Simulation summary

Crystal; Case; Functional; Remark; Result
methyl-functionalized amorphous SiO2 (model of SiOCH) with 2.8 Si-CH3/nm² and 1.4 OH/nm²; "MoO2Cl2 adsorbed on a full inhibitor layer of trimethoxy(propyl)silane (bound by Si(nPr)(OMe)3 + H* → SiC5H13O2* + CH4O; 0.7 per nm²), 1.45 nm² cell, gas at 10 Pa"; transition-state theory on optB88-vdW//r²SCAN+rVV10; "not checked against measurements; one patch of a glass that a learned potential made; the slab may have a lower form; with estimated vibrations"; log10 of the equilibrium fractional coverage by the intact molecule, ignoring reactions (400 °C) -10.0
clean ruthenium (0001) surface; "(2,4-dimethylpentadienyl)(ethylcyclopentadienyl)ruthenium adsorbed on a full inhibitor layer of aniline (bound by aniline → C6H6N* + ½ H2; 1.9 per nm²), 1.57 nm² cell, gas at 10 Pa"; transition-state theory on optB88-vdW//r²SCAN+rVV10; "not checked against measurements; with estimated vibrations"; log10 of the equilibrium fractional coverage by the intact molecule, ignoring reactions (250 °C) -4.9
amorphous Si3N4 with surface densities of 4.3 NH2 and 4.3 NH per nm²; "tetrakis(dimethylamido)hafnium adsorbed on a full inhibitor layer of pivalic acid (bound by tBuCOOH + NH2* → C5H9O2* + NH3; 3.4 per nm²), 1.16 nm² cell, gas at 10 Pa"; transition-state theory on ωB97M-V//r²SCAN+rVV10; "not checked against measurements; one patch of a glass that a learned potential made; the slab has a lower form; with estimated vibrations"; log10 of the equilibrium fractional coverage by the intact molecule, ignoring reactions (250 °C) -8.8
clean tungsten (110) surface; "MoCl5 adsorbed on a full inhibitor layer of ethanol (bound by EtOH → C2H5O* + ½ H2; 6.7 per nm²), less one molecule per cell,, 1.48 nm² cell, gas at 10 Pa"; transition-state theory on optB88-vdW//r²SCAN+rVV10; "not checked against measurements; each molecule is taken to wait as the bound ion; it binds more strongly between the inhibitors; the adsorbed precursor is ionized, so this holds only at about one per cell; the reference layer relaxed to a lower form; with estimated vibrations"; log10 of the equilibrium fractional coverage by the intact molecule, ignoring reactions (400 °C) 0.0
amorphous Al2O3 with 7.2 OH per nm²; "tricarbonyl(trimethylenemethane)ruthenium adsorbed on a full inhibitor layer of butylphosphonic acid (bound by BuPO3H2 + OH* → PC4H10O3* + H2O; 5.4 per nm²), 1.11 nm² cell, gas at 10 Pa"; transition-state theory on ωB97M-V//r²SCAN+rVV10; "not checked against measurements; one patch of a glass that a learned potential made; the reference layer relaxed to a lower form; the slab has a lower form; with estimated vibrations"; log10 of the equilibrium fractional coverage by the intact molecule, ignoring reactions (250 °C) -8.5